Calculated properties

Calculations on ordered WTe0.5Se1.5 [P63/mmc, No. 194] with r²SCAN yield an incompressibility of 33 GPa.
With r2SCAN+rVV10, we obtain for CdF2·H2O [P21, No. 4] an incompressibility of 58 GPa.
Calculations on Ta9S [P4/nmm, No. 129] with r2SCAN+D4 yield an incompressibility of 126 GPa.
With r²SCAN, we obtain for La3Mg3HfTaO12 [Ia-3] an incompressibility of 141 GPa.
Calculations on NaO2 [Pnma, No. 62] with r²SCAN yield an incompressibility of 35 GPa.
With r²SCAN, we obtain for CaMo3Se4 [P-1, No. 2] an incompressibility of 47 GPa.
Calculations on Y2ThRu [Pnma] with r²SCAN yield an incompressibility of 61 GPa.
Calculations on Ti3Al6Ge [Cmmm] with PBEsol yield an incompressibility of 111 GPa.
Calculations on InZrTe [P4/nmm] with r2SCAN+rVV10 yield an incompressibility of 89 GPa.
Calculations on Ti5BSb3 [P63/mcm, No. 193] with r²SCAN yield an incompressibility of 126 GPa.
With LDA, we obtain for Pd17Se15 [Pm-3m, No. 221] an incompressibility of 129 GPa.
Calculations on Na2Mo2O7 [C2/m, No. 12] with r²SCAN yield an incompressibility of 30 GPa.
With r²SCAN, we obtain for WB2O6 [P2/c, No. 13] an incompressibility of 40 GPa.
Calculations on Na9TlCl10 [Cmmm, No. 65] with r2SCAN+rVV10 yield an incompressibility of 28 GPa.
Calculations on Nb2Mo4PdHg5C4 [R-3m] with r²SCAN yield an incompressibility of 139 GPa.
Calculations on Ni9Pd2B10 [C2/m, No. 12] with PBEsol yield an incompressibility of 271 GPa.
With r2SCAN+rVV10, we obtain for Sn2Te5 [C2/m, No. 12] an incompressibility of 21 GPa.
Calculations on AgGaTe2 [P-4m2] with r2SCAN+rVV10 yield an incompressibility of 49 GPa. When AgGaTe2 (chalcopyrite, I-42d) is measured, the bulk modulus is 35.7 GPa.
Calculations on pyrochlore Y2Hf2O7 [Fd-3m, No. 227] with r2SCAN+rVV10 yield an incompressibility of 186 GPa.
Calculations on PtTi16V7O40 [P-1] with r2SCAN+U yield an incompressibility of 185 GPa.
With r²SCAN, we obtain for LiBiO3 [R3c, No. 161] an incompressibility of 105 GPa.
With r²SCAN, we obtain for Y2RhGe6 [Cmce, No. 64] an incompressibility of 100 GPa.
Calculations on Sr5Rh2Bi [I4/mcm, No. 140] with r²SCAN yield an incompressibility of 32 GPa.
Calculations on Nb2SiC [P63/mmc, No. 194] with r²SCAN yield an incompressibility of 217 GPa.
Calculations on hollandite BaRu6O12 [P4/n, No. 85] with r²SCAN yield an incompressibility of 151 GPa.
With r²SCAN, we obtain for La4Pt6O19 [P-3m1, No. 164] an incompressibility of 132 GPa.
With r2SCAN+rVV10, we obtain for BaLaSbO [P4/nmm, No. 129] an incompressibility of 55 GPa.
Calculations on BaMoO3 [P4/mmm, No. 123] with r2SCAN+U yield an incompressibility of 173 GPa.
Calculations on ordered Hf0.5Ti0.5Fe [P4/mmm, No. 123] with PBEsol yield an incompressibility of 196 GPa.
With r2SCAN+rVV10, we obtain for FeW4(N2)2(N3)22Br [P1, No. 1] an incompressibility of 13 GPa.
With r²SCAN, we obtain for NaV8S10 [Pm, No. 6] an incompressibility of 57 GPa.
With r²SCAN, we obtain for Rb2CuSb [Cmcm, No. 63] an incompressibility of 17 GPa.